chlorinated α-Al2O3(0001), with 5.1 terminal Cl and 5.1 bridging OH per nm², etch step *AlCl + *OH + HCl(g) → *AlCl-Cl + H2O(g) (HCl turning OH into H2O), simulation cell with a 1.37 nm² cross-section parallel to the surface by r2SCAN+rVV10 -> Bader charge of the reacting O at the TS -1.43 e, Bader charge of the reacting Cl at the TS -0.68 e, Bader charge of the reacting H at the TS 0.56 e